DFT results

* LiAu₂ (space group P3̄m1, #164): WC density of states within about 0.2 eV of the Fermi energy 0.253 states/eV per atom, average band velocity magnitude at EF 11.95 10⁵ m/s
* WMo₃Ni₄ (space group P6̄m2, #187), on the lattice of WMo3Ru4: DFT-PBE density of states within about 0.2 eV of the Fermi energy 1.142 states/eV per atom
* WAlN2 (space group P3m1), +3% biaxial strain in the (0001) plane, other dimensions held: DFT-PBE density of states within about 0.2 eV of the Fermi energy 0.737 states/eV per atom, average band velocity magnitude at EF 2.247 10⁵ m/s, energy relative to the unstrained structure 30.07 meV/atom, mean in-plane stress (negative in compression) 13.67 GPa
* Hf3Se5Te (space group P3m1): DFT (LDA) (remark: doubtful) density of states within about 0.2 eV of the Fermi energy 0.122 states/eV per atom
* beta1-Ni₃Si, +3.6% biaxial strain in the (111) plane: DFT-PBEsol (remark: doubtful) density of states within about 0.2 eV of the Fermi energy 0.481 states/eV per atom
* Mn₂Co₃Ni₃ (space group Pmm2, #25): DFT (r2SCAN) (remark: doubtful: it relaxed to a cell whose proportions differ from the given one's by over 8%) density of states within about 0.2 eV of the Fermi energy 0.580 states/eV per atom, degree of spin polarisation around EF -46.43 %, largest local spin magnetic moment μ_spin 3.573 Bohr magnetons
* blue gold (AuIn₂): DFT-PBEsol density of states within about 0.2 eV of the Fermi energy 0.349 states/eV per atom, average band velocity magnitude at EF 11.30 10⁵ m/s, arithmetic mean of the Voigt and Reuss shear moduli 22.23 GPa, Young's modulus (Voigt–Reuss–Hill average) 60.34 GPa, c11 95.24 GPa, c12 58.09 GPa
* RuFeAl₂ (space group P4/mmm, #123): DFT-PBEsol density of states within about 0.2 eV of the Fermi energy 0.941 states/eV per atom, average band velocity magnitude at EF 3.451 10⁵ m/s, degree of spin polarisation around EF -48.18 %
* Nb3Si (space group Pm-3m): DFT-PBEsol (remark: doubtful) density of states within about 0.2 eV of the Fermi energy 0.955 states/eV per atom
* NaCl-type LaP: DFT (r2SCAN) (remark: doubtful) density of states within about 0.2 eV of the Fermi energy 0.063 states/eV per atom
* Pt3RhAl4 (space group R3): TPSS density of states within about 0.2 eV of the Fermi energy 0.458 states/eV per atom
* Ta2SiSe2, sheet: MS2 density of states within about 0.2 eV of the Fermi energy 0.338 states/eV per atom
* Ti₂GaAl (space group P4/mmm, #123), +1.5% biaxial strain in the (001) plane: DFT (LDA) density of states within about 0.2 eV of the Fermi energy 0.774 states/eV per atom, energy relative to the unstrained structure 4.326 meV/atom, mean in-plane stress (negative in compression) 2.784 GPa
* Ru₃Ni (space group Immm, #71), at 1.5 GPa: DFT-PBEsol density of states within about 0.2 eV of the Fermi energy 1.107 states/eV per atom, average band velocity magnitude at EF 3.467 10⁵ m/s
* LaB₆ (space group Pm3̄m, #221), on the lattice of YB6: revTPSS density of states within about 0.2 eV of the Fermi energy 0.118 states/eV per atom
* Cr₂In (space group I4/mmm, #139), +5.4% shear strain between [100] and [001]: DFT (LDA) density of states within about 0.2 eV of the Fermi energy 0.941 states/eV per atom, average band velocity magnitude at EF 2.684 10⁵ m/s, energy relative to the unstrained structure 12.31 meV/atom, shear stress σs 5.272 GPa
* LaIrGe (space group I41md): DFT-PBEsol density of states within about 0.2 eV of the Fermi energy 0.540 states/eV per atom, arithmetic mean of the Voigt and Reuss shear moduli 22.60 GPa, Young's modulus (Voigt–Reuss–Hill average) 63.70 GPa, c11 156.4 GPa, c12 70.58 GPa, c13 109.7 GPa
* rock-salt TiN (space group Fm3̄m, #225): LDA+SOC density of states within about 0.2 eV of the Fermi energy 0.404 states/eV per atom, average band velocity magnitude at EF 7.277 10⁵ m/s
* CdFeOS (space group R3m, #160), -1.5% uniaxial strain along [0001]: DFT-PBEsol (remark: doubtful: the average over energy may be far from the value at the Fermi level itself, and can even change the other way) density of states within about 0.2 eV of the Fermi energy 0.698 states/eV per atom
* CuGaSn₂O₆ (space group Pmm2, #25), on the lattice of CuInSn2O6: DFT (r2SCAN) density of states within about 0.2 eV of the Fermi energy 0.231 states/eV per atom, degree of spin polarisation around EF -81.08 %, largest local spin magnetic moment μ_spin 0.266 Bohr magnetons
* Ag₂YTe₂F (space group Cmmm, #65): DFT-PBE density of states within about 0.2 eV of the Fermi energy 0.217 states/eV per atom
* WC-type NbN (space group P6̄m2, #187), -3.6% biaxial strain in the (10-10) plane, other dimensions held: DFT-PBE density of states within about 0.2 eV of the Fermi energy 0.122 states/eV per atom, energy relative to the unstrained structure 78.53 meV/atom, mean in-plane stress (negative in compression) -34.35 GPa
* Ni (space group Fm-3m): DFT (LDA) density of states within about 0.2 eV of the Fermi energy 1.609 states/eV per atom, average band velocity magnitude at EF 2.949 10⁵ m/s, degree of spin polarisation around EF -79.08 %, arithmetic mean of the Voigt and Reuss shear moduli 108.8 GPa, Young's modulus (Voigt–Reuss–Hill average) 285.3 GPa, c11 337.8 GPa [lab value: shear modulus 80 GPa, Young's modulus 214 GPa (cold drawn), C11 250 GPa (rounded values)]
* NiAl7 (space group C2/m): BLYP (remark: doubtful: the k-mesh, or the interpolation on it, may be too coarse) density of states within about 0.2 eV of the Fermi energy 0.397 states/eV per atom